Calculated properties

The (101) surface of LaRu2P2 in I4/mmm (11.3 Å film) was studied in MACE-MPA-0 (machine-learned potential), where its surface energy equals 1.31 J/m².